First-principles data

glassy InGaZnO4, O atom (bonded to 2 Ga and 1 Zn; 3.00 Å from the defect) at interstitial H (charge +1; as a hydroxyl; nearest metals In at 2.6 Å, Ga at 2.7 Å, Zn at 2.7 Å, Zn at 2.8 Å and Ga at 3.0 Å) by LAK on r²SCAN geometries (remark: such values missed their lab check; a learned potential made the glass) => oxygen-17 quadrupolar coupling C_Q 4.77 MHz